DFT results

| formula | space group | case | method | volume per atom [Å³ per atom] |
|---|---|---|---|---|
| In$_4$GaP$_2$As$_3$ | R3m, no. 160 | -0.5% biaxial strain in the (11-20) plane | PBEsol | 25.8 |
| Pb3HfTi2O9 | Cmmm | at 3 GPa | CHGNet 0.3.0 (machine-learned potential) | 13.0 |
| Ag3Cu3Sn2 | Pm | -1% biaxial strain in the (100) plane | PBEsol | 16.1 |
| SrPbCuO3 | Imm2 | at 2.5 GPa | PBEsol | 14.2 |
| Cs$_2$LiSbBr$_6$ | P4/mmm, no. 123 | - | PET-OMat-S (machine-learned potential) | 37.5 |
| WMoS$_2$Se$_2$ | P$\bar{6}$m2, no. 187 | +0.5% biaxial strain in the (0001) plane | r2SCAN+D3(BJ)-ATM | 19.6 |
| InGa$_4$P$_4$Sb | R3m, no. 160 | +1% uniaxial strain along [0001] | r2SCAN | 23.1 |
| Ba$_2$ZrTiO$_6$ | Fm$\bar{3}$m, no. 225 | - | LDA | 13.2 |